bare Mo(110) versus amorphous Si3N4 with 4.3 NH2 and 4.3 NH per nm², initial uptake of bis(cyclopentadienyl)dihydridomolybdenum after the inhibitor acetylacetone (enol) (100 Pa; a full layer wherever it stays), 10 Pa precursor partial pressure
functional: transition-state theory on rev-vdW-DF2//r2SCAN+rVV10 (no better than guessing on published processes)
remark: this method missed its lab check on sticking probabilities; first steps on ideal surfaces, not a film's selectivity; one patch of a glass that a learned potential made; the slab has a lower form; this approach missed its lab check on selectivity; uptake on Mo(110) may be too high
log10 of the uptake rate on Mo(110) over that on Si3N4 (150 °C): -20.8
log10 of the uptake rate on Mo(110) over that on Si3N4 (250 °C): -16.8
log10 of the uptake rate on Mo(110) over that on Si3N4 (350 °C): -14.0

gaseous Sc(OOH)Cl2
functional: ωB97X-D3(BJ)
dipole moment: 2.75 D